| compound | space group | system | functional | remark | result |
|---|---|---|---|---|---|
| hydroxylated (101) face of α-cristobalite SiO2 with 4.9 OH nm⁻² present as single silanols | - | band of the antisymmetric deformation of CH3 bonded to O (6 modes per cell) at the reacting site before the step O-Hf(OMe)3* → O-HfH(OMe)2* + H2C=O (earlier: Hf(OMe)4 monomer binds at O-H and loses OMe as MeOH), slab model with a cell area of 1.6 nm² | DFT-PBEsol | such values missed their lab check in r2SCAN+rVV10 | harmonic wavenumber (intensity-weighted mean) 1423 cm-1 |
| aminated m-HfO2(001) (bridging NH2: 3.8 nm⁻², bridging OH: 3.8 nm⁻²) | - | band of the bend of OH bonded to two Hf (the lower in wavenumber of 2 such; one mode per cell) at the reacting site before the step N-H* + SiMe3(NMe2) → N-SiMe3* + HNMe2, slab model with a cell area of 1.1 nm² | DFT-PBEsol | such values missed their lab check in r2SCAN+rVV10 | harmonic wavenumber 877 cm-1 |
| 4H-carborundum | P6_3mc | C on the Si site paired with vanadium incorporated on the Si sublattice, 4H polytype, charge +1, Cs symmetry, local vibrational mode: the 3rd highest of 6 found about its light atoms, in a phonon gap | RPBE at r²SCAN's lattice | its lab check passed, but had no case like this; the defect has a further local mode, which wasn't calculated | harmonic wavenumber 713 cm-1 |
| monoclinic zirconium oxide | - | Ca_{Zr}-Si_{Zr}, charge -2, C1 symmetry, local vibrational mode: the highest of 3, mainly a stretch of O-Si | DFT (r2SCAN) | its lab check passed, but had no case like this | harmonic wavenumber 977 cm-1; harmonic wavenumber (³⁰Si in place of ²⁸Si at the defect's Si) 971 cm-1; harmonic wavenumber (¹⁸O in place of ¹⁶O at an O 1.62 Å from the defect's Si) 937 cm-1 |
| amorphous InGaZnO4 with 6.9 OH/nm² | - | band of the Hf-O stretch of O bonded to Hf and In (mixed with the In-O stretch of O bonded to Hf and In; one mode per cell) at the reacting site after the step O-H* + O-HfCl3* → (O)2HfCl2* + HCl (earlier: HfCl4 binds at O-H and loses Cl as HCl), slab model with a cell area of 1.2 nm² | rev-vdW-DF2 | such values missed their lab check in r2SCAN+rVV10; one small patch, and a learned potential made the glass; the product may have lower forms | harmonic wavenumber 841 cm-1 |
| cubic indium(III) phosphide | F-43m | N_{P}-H_{i}, charge 0, C3v symmetry, local vibrational mode: the 2nd highest of 4, a bend or wag of H across its bond to N, 2-fold degenerate | DFT (r2SCAN) | - | harmonic wavenumber 877 cm-1; harmonic wavenumber (64-site cell, one k-point) 882 cm-1; harmonic wavenumber (D in place of the defect's H) 639 cm-1; harmonic wavenumber (¹⁵N in place of ¹⁴N at the defect's N) 876 cm-1 |
| bare Ru(0001) | - | band of the antisymmetric Mo-F stretch of F bonded to Mo and Ru (the higher in wavenumber of 2 such; one mode per cell) at the reacting site after the step MoF6 → MoF5* + F*, 1.0 nm² cell | rev-vdW-DF2 | such values missed their lab check in r2SCAN+rVV10; the product may have lower forms | harmonic wavenumber 443 cm-1 |
| (0001) surface of β-Si3N4 bearing 6.0 NH2 and 6.0 NH per square nanometer | - | band of the N-H stretch of hydrogen-bonded NH2 bonded to Hf and Si (the lower in wavenumber of 2 such; one mode per cell) at the reacting site before the step N-H* + N-Hf(NH2)3* → (N)2Hf(NH2)2* + NH3 (earlier: HfCl4 binds at N-H and loses Cl as HCl, then NH3 replaces the grafted group's Cl with NH2, releasing HCl (three times)), slab model with a cell area of 1.5 nm² | rev-vdW-DF2 | such values missed their lab check in r2SCAN+rVV10 | harmonic wavenumber 3143 cm-1 |